We ran LDA on P substituting for As (next to 6 Cr and 3 Ti) in TiCrAs in P-62m (1 in 9) and found that its D(E) averaged from about 0.4 eV below to about 0.4 eV above E_F is 0.708 states/eV per atom.

We ran HSE12s on Zr2CoNiSb2 in Fdd2 and found that its D(E) averaged from about 0.4 eV below to about 0.4 eV above E_F is 0.343 states/eV per atom.

We ran PBEsol on YCoGe in P4/nmm and found that its D(E) averaged from about 0.4 eV below to about 0.4 eV above E_F is 0.906 states/eV per atom.

We ran r2SCAN+rVV10 on neutral Nb_i in PdNb2Se6 in C2/m (supercell of 27 atoms) and found that its D(E) averaged from about 0.4 eV below to about 0.4 eV above E_F is 0.305 states/eV per atom.

When neutral v_Sc in ScTaC2 in Pmmn (supercell of 32 atoms) is calculated with r²SCAN, the D(E) averaged from about 0.4 eV below to about 0.4 eV above E_F is 0.228 states/eV per atom.

When Ti9ZnIn2 in P4/mmm is calculated with PBEsol, the D(E) averaged from about 0.4 eV below to about 0.4 eV above E_F is 1.243 states/eV per atom.

We ran r²SCAN on neutral v_Fe (next to 10 Fe and 4 Pd) in MnFe5Pd2 in Pmmm (supercell of 32 atoms) and found that its D(E) averaged from about 0.4 eV below to about 0.4 eV above E_F is 0.673 states/eV per atom, its spin polarisation near the Fermi level is -60.25 %, its cell spin magnetic moment is 74.66 μ_B and its largest local spin magnetic moment μ_spin is 3.908 μ_B.

When P_Se (site 4 of 4) in Mo3ReSe8 in Imm2 (sublattice concentration 1/16) is calculated with r²SCAN, the D(E) averaged from about 0.4 eV below to about 0.4 eV above E_F is 0.192 states/eV per atom.

When neutral Sc_Ga in Sc3PtGa2Al3 in P-62m (supercell of 27 atoms) is calculated with rMS-RPBEl (remark: doubtful: the average over energy may be far from the value at the Fermi level itself, and can even change the other way), the D(E) averaged from about 0.4 eV below to about 0.4 eV above E_F is 0.461 states/eV per atom.

We ran HSE06 on neutral Si_Zn (site 2 of 3) in La2Zn4Al3Si in P-4m2 (supercell of 40 atoms) and found that its D(E) averaged from about 0.4 eV below to about 0.4 eV above E_F is 0.220 states/eV per atom.

When Fe_Mo (site 2 of 2) in MoN in P63/mmc (sublattice concentration 1/16) is calculated with LDA, the D(E) averaged from about 0.4 eV below to about 0.4 eV above E_F is 0.531 states/eV per atom, the cell spin magnetic moment is 0.002 μ_B and the largest local spin magnetic moment μ_spin is 0.001 μ_B.

We ran BEEF-vdW on Na substituting for Nb in rock-salt NbC in Fm-3m (1 in 16) and found that its D(E) averaged from about 0.4 eV below to about 0.4 eV above E_F is 0.367 states/eV per atom.

When Sr2Zn2In5Ga in Amm2 is calculated with PBEsol, the D(E) averaged from about 0.4 eV below to about 0.4 eV above E_F is 0.309 states/eV per atom, the VRH shear modulus G is 26.49 GPa, the aggregate Young's modulus Y (VRH) is 67.29 GPa, the highest zone-center phonon frequency of the computed cell is 224.2 cm-1, the SrZnIn3–SrZnGa3 mixing energy (I4mm endmembers as reference) is -0.018 meV/atom and the isotropic Poisson ratio (VRH) is 0.270.

We ran HSE06 on neutral B_i in Nb7Au in P4/mmm (supercell of 32 atoms) and found that its D(E) averaged from about 0.4 eV below to about 0.4 eV above E_F is 0.678 states/eV per atom.

We ran PBEsol on S substituting for Te (3-fold site) in Fe3Te4 in R-3 (1 in 16) and found that its D(E) averaged from about 0.4 eV below to about 0.4 eV above E_F is 0.744 states/eV per atom, its spin polarisation near the Fermi level is 23.85 %, its cell spin magnetic moment is 16.33 μ_B and its largest local spin magnetic moment μ_spin is 1.653 μ_B.

We ran HSE06 on neutral v_C (site 2 of 2) in Zr8C3N4 in C2/m (supercell of 30 atoms) and found that its D(E) averaged from about 0.4 eV below to about 0.4 eV above E_F is 0.247 states/eV per atom.

We ran r²SCAN on neutral v_Cl (6-fold site) in Ac4CoCl5 in C2/m (supercell of 30 atoms) and found that its D(E) averaged from about 0.4 eV below to about 0.4 eV above E_F is 0.387 states/eV per atom.

When neutral Zn_Ag (site 2 of 3) in La2Ag4ZnGa3 in P-4m2 (supercell of 30 atoms) is calculated with PBEsol, the D(E) averaged from about 0.4 eV below to about 0.4 eV above E_F is 0.622 states/eV per atom.

We ran HSE06 on Pb substituting for Ag in Ba2AgZn4Al3 in P-4m2 (1 in 4) and found that its D(E) averaged from about 0.4 eV below to about 0.4 eV above E_F is 0.434 states/eV per atom.

When Pb_Ca (6-fold site) in Ca5Ir3O12 in P-62m (sublattice concentration 1/10) is calculated with PBEsol, the D(E) averaged from about 0.4 eV below to about 0.4 eV above E_F is 0.489 states/eV per atom.

We ran r²SCAN on Hf2ZrCr2N5 in R-3m and found that its D(E) averaged from about 0.4 eV below to about 0.4 eV above E_F is 0.256 states/eV per atom, its spin polarisation near the Fermi level is -14.43 % and its largest local spin magnetic moment μ_spin is 2.599 μ_B.

We ran HSEsol+SOC on Bi_Zr (site 1 of 4) in HfZr4Se7Te3 in P3m1 (25% Bi-doped) and found that its D(E) averaged from about 0.4 eV below to about 0.4 eV above E_F is 0.179 states/eV per atom.

We ran r2SCAN+rVV10 on HfWO4 in P4/nmm and found that its D(E) averaged from about 0.4 eV below to about 0.4 eV above E_F is 0.684 states/eV per atom.

We ran PBEsol on neutral Au_Zn in Mg2Sc2Au3Zn in P-4m2 (supercell of 32 atoms) and found that its D(E) averaged from about 0.4 eV below to about 0.4 eV above E_F is 0.497 states/eV per atom.

We ran BEEF-vdW on Sc3NiAu2 in P4/mmm and found that its D(E) averaged from about 0.4 eV below to about 0.4 eV above E_F is 0.859 states/eV per atom.

We ran PBEsol on P_S (next to 1 Mn and 2 Ni) in a sheet of MnNiS4 (sublattice concentration 1/24) (remark: doubtful: the moment doesn't fit the electron count, so bands are partly filled on this k-mesh) and found that its D(E) averaged from about 0.4 eV below to about 0.4 eV above E_F is 0.405 states/eV per atom, its spin polarisation near the Fermi level is -13.56 %, its cell spin magnetic moment is 16.12 μ_B and its largest local spin magnetic moment μ_spin is 2.560 μ_B.

We ran r²SCAN on neutral v_Rh in Sr2Rh3Sn in R-3m (supercell of 24 atoms) and found that its D(E) averaged from about 0.4 eV below to about 0.4 eV above E_F is 0.561 states/eV per atom.

When Mn2CrGeS6 in R3 is calculated with HSE06, the D(E) averaged from about 0.4 eV below to about 0.4 eV above E_F is 0.172 states/eV per atom, the spin polarisation near the Fermi level is 48.90 % and the largest local spin magnetic moment μ_spin is 3.825 μ_B.

We ran r²SCAN on a neutral Cu-on-Ag antisite (site 1 of 3) in Ag3CuIn8 in P422 (24-atom cell) and found that its D(E) averaged from about 0.4 eV below to about 0.4 eV above E_F is 0.363 states/eV per atom.

We ran BLYP on Ti6Pb2O in P-3m1 and found that its D(E) averaged from about 0.4 eV below to about 0.4 eV above E_F is 1.065 states/eV per atom.

When WRhPtNi in I-4m2 is calculated with LDA, the D(E) averaged from about 0.4 eV below to about 0.4 eV above E_F is 0.754 states/eV per atom.

When BaBi4O6Cl2 in I4/mmm is calculated with vdW-DF2, the D(E) averaged from about 0.4 eV below to about 0.4 eV above E_F is 0.172 states/eV per atom.